Simulation summary

* SiH3(NMe2) adsorbed on bare β-Si3N4(0001), coverage 0.67 per nm², reacted: split into SiC2H8N (on N and Si) and H (on Si), 1 Si-H bond opened: RPBE-D3//r2SCAN+rVV10 (remark: not checked against measurements; the surface is metastable, as it has a lower form; other products may be lower) reactive adsorption energy from the gas (negative if exothermic) -4.98 eV